formula & symmetry & case & functional & remark & result & lab value \\
\hline
HfCoNiSi$_{2}$ & I$\bar{4}$m2 & -0.75% biaxial strain in the (100) plane & LDA & - & density of states within about 0.2 eV of the Fermi energy 0.756 states/eV per atom; maximum site-projected spin moment 0.000 μ_B & - \\
HfAlN & P31m & - & LDA & - & density of states within about 0.2 eV of the Fermi energy 0.361 states/eV per atom & - \\
TaMoS3Se & P3m1 & +1% biaxial strain in the (0001) plane & rev-vdW-DF2 & - & density of states within about 0.2 eV of the Fermi energy 0.425 states/eV per atom; ΔE vs. the undeformed cell 3.023 meV atom⁻¹; avg. in-plane stress (+ = tension) 2.402 GPa & - \\
PtCoO$_{2}$ delafossite & - & - & revPBE & - & density of states within about 0.2 eV of the Fermi energy 0.167 states/eV per atom; mean Fermi speed 6.266 10⁵ m/s & - \\
NiCuAl2 & P4/mmm & -1.5% biaxial strain in the (110) plane & r²SCAN & - & density of states within about 0.2 eV of the Fermi energy 0.217 states/eV per atom; mean Fermi speed 9.564 10⁵ m/s & - \\
GeTaCSn & Pmm2 & on the lattice of GePbCSn & PBE & - & density of states within about 0.2 eV of the Fermi energy 0.970 states/eV per atom; mean Fermi speed 2.624 10⁵ m/s & - \\
SnCuO$_{2}$ & - & atomically thin sheet, +3% uniaxial strain in its plane, at right angles to a shortest lattice vector & LDA & doubtful & density of states within about 0.2 eV of the Fermi energy 0.312 states/eV per atom & - \\
MgY$_{2}$NiAg & Cmmm & - & PW91 & doubtful & density of states within about 0.2 eV of the Fermi energy 0.689 states/eV per atom & - \\
In4GaBi5 & R3m & on the lattice of In4GaSb5 & LDA & doubtful & density of states within about 0.2 eV of the Fermi energy 0.096 states/eV per atom & - \\
Zr3Co3Ge2Si & P-62m & - & PBEsol & - & density of states within about 0.2 eV of the Fermi energy 0.763 states/eV per atom; DOS spin polarization near E$_{F}$ 4.48 %; maximum site-projected spin moment 0.235 μ_B & - \\
TaSiCSn & Pmm2 & at 5 GPa & r²SCAN & - & density of states within about 0.2 eV of the Fermi energy 0.502 states/eV per atom; mean Fermi speed 4.081 10⁵ m/s & - \\
FeCo$_{7}$ & Fmmm & -3% biaxial strain in the (010) plane & PBE & - & density of states within about 0.2 eV of the Fermi energy 1.098 states/eV per atom; DOS spin polarization near E$_{F}$ -70.83 %; maximum site-projected spin moment 2.628 μ_B; ΔE vs. the undeformed cell 17.76 meV atom⁻¹; avg. in-plane stress (+ = tension) -8.828 GPa & - \\
WMoRuB2 & Cmmm & - & PBE & - & density of states within about 0.2 eV of the Fermi energy 0.727 states/eV per atom & - \\
TaNbCN & Pm & -3% uniaxial strain along [100] & LAK & - & density of states within about 0.2 eV of the Fermi energy 0.548 states/eV per atom & - \\
ordered GaTe$_{0.5}$S$_{0.5}$ & R$\bar{3}$m & - & r²SCAN & - & density of states within about 0.2 eV of the Fermi energy 0.399 states/eV per atom; mean Fermi speed 8.909 10⁵ m/s & - \\
Tc2Al & I4/mmm & - & RPBE & - & density of states within about 0.2 eV of the Fermi energy 0.542 states/eV per atom; mean Fermi speed 4.347 10⁵ m/s & - \\
Li$_{3}$Pd & I4/mmm & - & PBEsol & - & density of states within about 0.2 eV of the Fermi energy 0.290 states/eV per atom; modulus of rigidity (Hill average) 10.76 GPa; Young's modulus E in the Hill approximation 29.56 GPa; second-order elastic constant C$_{11}$ 57.76 GPa; second-order elastic constant C$_{12}$ 21.24 GPa; second-order elastic constant C$_{13}$ 38.89 GPa & - \\
PdAuSn$_{8}$ & C222 & +3% biaxial strain in the (100) plane & PBE & doubtful & density of states within about 0.2 eV of the Fermi energy 0.474 states/eV per atom; ΔE vs. the undeformed cell 8.028 meV atom⁻¹ & - \\
Ag$_{3}$In$_{4}$Sb & Pm & - & PBE & - & density of states within about 0.2 eV of the Fermi energy 0.361 states/eV per atom & - \\
FeCuSi$_{2}$ & Pmn2$_{1}$ & - & rSCAN & - & density of states within about 0.2 eV of the Fermi energy 0.177 states/eV per atom; DOS spin polarization near E$_{F}$ 95.08 %; maximum site-projected spin moment 1.205 μ_B & - \\
CuMgSe$_{2}$ & R3m & - & PBE+SOC & - & density of states within about 0.2 eV of the Fermi energy 0.603 states/eV per atom; mean Fermi speed 3.427 10⁵ m/s & - \\
Ni$_{3}$Fe & I4/mmm & +2.4% biaxial strain in the (001) plane, other dimensions held & PBEsol & - & density of states within about 0.2 eV of the Fermi energy 1.027 states/eV per atom; mean Fermi speed 2.365 10⁵ m/s; DOS spin polarization near E$_{F}$ -68.05 %; maximum site-projected spin moment 2.810 μ_B; ΔE vs. the undeformed cell 16.65 meV atom⁻¹; avg. in-plane stress (+ = tension) 10.13 GPa & unstrained Ni3Fe (phase not stated): ordered moment = 2.91 μB (for Fe) \\
CrMnPBi & P3m1 & - & PBEsol & - & density of states within about 0.2 eV of the Fermi energy 0.744 states/eV per atom; mean Fermi speed 2.792 10⁵ m/s; DOS spin polarization near E$_{F}$ -3.32 %; maximum site-projected spin moment 2.447 μ_B & - \\
Sb$_{2}$GaAs$_{3}$ & P3m1 & on the lattice of In2GaAs3 & PBEsol & - & density of states within about 0.2 eV of the Fermi energy 0.409 states/eV per atom & - \\
Bi$_{2}$RuAlO$_{6}$ & P4/mmm & - & revTPSS & doubtful & density of states within about 0.2 eV of the Fermi energy 0.265 states/eV per atom & - \\
TaMoS$_{2}$Se$_{2}$ & P$\bar{6}$m2 & +1.5% uniaxial strain along [1-100] & PBE+D3(BJ) & - & density of states within about 0.2 eV of the Fermi energy 0.448 states/eV per atom; ΔE vs. the undeformed cell 2.326 meV atom⁻¹; uniaxial stress (tension positive) 2.595 GPa & - \\
HfSnSe4 & - & sheet, on the lattice of HfSnS4 & PBEsol & - & density of states within about 0.2 eV of the Fermi energy 0.202 states/eV per atom & - \\
Cu2PbP2Cl2 & Fmm2 & - & PBE & - & density of states within about 0.2 eV of the Fermi energy 0.334 states/eV per atom & - \\
ZrNbN2 & P4/mmm & - & LDA & - & density of states within about 0.2 eV of the Fermi energy 0.435 states/eV per atom & - \\
Ge$_{5}$As$_{3}$ & Pm$\bar{3}$m & - & PBE & - & density of states within about 0.2 eV of the Fermi energy 0.523 states/eV per atom & - \\
Au$_{2}$CuSn & P4mm & - & LDA & - & density of states within about 0.2 eV of the Fermi energy 0.280 states/eV per atom & - \\
In$_{5}$N$_{3}$As$_{2}$ & I$\bar{4}$m2 & - & SCAN & - & density of states within about 0.2 eV of the Fermi energy 0.093 states/eV per atom & - \\